Compound, Case, Theory, Remark, Static electronic polarizability (αxx + αyy + αzz)/3 [Å3]
gaseous GeH(vinyl), name: hydrido(vinyl)germanium, ωB97M-V without VV10//ωB97X-D3(BJ), not checked against measurements, 9.28
gaseous OSiMe3, name: trimethylsiloxyl radical, ωB97M-V without VV10//ωB97X-D3(BJ), not checked against measurements, 10.4
gaseous TiCp(NH2), name: amido(cyclopentadienyl)titanium, ωB97M-V without VV10//ωB97X-D3(BJ), not checked against measurements, 15.2
gaseous HfCpMe, name: (cyclopentadienyl)(methyl)hafnium, ωB97M-V without VV10//ωB97X-D3(BJ), not checked against measurements; spin-contaminated, 18.7
gaseous Al(NEt2), name: (diethylamido)aluminium, ωB97M-V without VV10//ωB97X-D3(BJ), not checked against measurements, 15.0
gaseous Bi(OH)3, name: trihydroxobismuth, ωB97M-V without VV10//ωB97X-D3(BJ), not checked against measurements, 8.19
gaseous RhCl(PF3)2, name: chlorobis(trifluorophosphine)rhodium, ωB97M-V without VV10//ωB97X-D3(BJ), not checked against measurements, 14.4
gaseous CHF2CHF, "name: 1,2,2-trifluoroethyl radical", ωB97M-V without VV10//ωB97X-D3(BJ), not checked against measurements, 4.40
gaseous Ta(NtBu)Br3, name: tribromo(tert-butylimido)tantalum, ωB97M-V without VV10//ωB97X-D3(BJ), not checked against measurements, 24.4
gaseous TiF4(OH2), name: aquatetrafluorotitanium, ωB97M-V without VV10//ωB97X-D3(BJ), not checked against measurements, 6.26
gaseous BH2Me, name: methylborane, ωB97M-V without VV10//ωB97X-D3(BJ), not checked against measurements, 4.43
gaseous InClBr2, name: dibromochloroindium, ωB97M-V without VV10//ωB97X-D3(BJ), not checked against measurements, 13.9
gaseous TeMe2, name: dimethyltellurium, ωB97M-V without VV10//ωB97X-D3(BJ), not checked against measurements, 10.3
gaseous GaMe2(SiCl3), name: dimethyl(trichlorosilyl)gallium, ωB97M-V without VV10//ωB97X-D3(BJ), not checked against measurements, 18.4
gaseous Zn(SiH3)2, name: bis(silyl)zinc, ωB97M-V without VV10//ωB97X-D3(BJ), not checked against measurements, 14.2
gaseous BCl3(NMe3), name: trichloro(trimethylamine)boron, ωB97M-V without VV10//ωB97X-D3(BJ), not checked against measurements, 15.0
gaseous ZnCp, name: (cyclopentadienyl)zinc, ωB97M-V without VV10//ωB97X-D3(BJ), not checked against measurements, 12.6
gaseous MoCl4(PMe3)2, name: tetrachlorobis(trimethylphosphine)molybdenum, ωB97M-V without VV10//ωB97X-D3(BJ), not checked against measurements, 34.4
gaseous Pt(CO)4, name: tetracarbonylplatinum, ωB97M-V without VV10//ωB97X-D3(BJ), not checked against measurements, 14.3
gaseous SiH2(iPr), name: dihydrido(isopropyl)silicon, ωB97M-V without VV10//ωB97X-D3(BJ), not checked against measurements, 10.7
gaseous SnEt, name: ethyltin, ωB97M-V without VV10//ωB97X-D3(BJ), not checked against measurements, 11.8
gaseous BMe2(O2CH), name: (formato)dimethylborane, ωB97M-V without VV10//ωB97X-D3(BJ), not checked against measurements, 8.48
gaseous ReO2Cl3, name: trichlorodioxorhenium, ωB97M-V without VV10//ωB97X-D3(BJ), not checked against measurements, 13.7
gaseous AlMeF2, name: difluoro(methyl)aluminium, ωB97M-V without VV10//ωB97X-D3(BJ), not checked against measurements, 5.29
gaseous SeO(OH)2, name: dihydroxooxoselenium, ωB97M-V without VV10//ωB97X-D3(BJ), not checked against measurements, 6.01
gaseous BH2(NH3), name: amminedihydridoboron, ωB97M-V without VV10//ωB97X-D3(BJ), not checked against measurements, 6.26
gaseous BH(NH2)2, name: diaminoborane, ωB97M-V without VV10//ωB97X-D3(BJ), not checked against measurements, 5.24
gaseous ZrF4(CO), name: carbonyltetrafluorozirconium, ωB97M-V without VV10//ωB97X-D3(BJ), not checked against measurements, 7.16
gaseous SiCl3(OAc), name: (acetato)trichlorosilane, ωB97M-V without VV10//ωB97X-D3(BJ), not checked against measurements, 13.7
gaseous AlH2(NMe2), name: (dimethylamido)dihydridoaluminium, ωB97M-V without VV10//ωB97X-D3(BJ), not checked against measurements, 9.67
gaseous AlH2(NiPr2), name: (diisopropylamido)dihydridoaluminium, ωB97M-V without VV10//ωB97X-D3(BJ), not checked against measurements, 16.7
gaseous LuF2, name: lutetium difluoride, ωB97M-V without VV10//ωB97X-D3(BJ), not checked against measurements, 11.2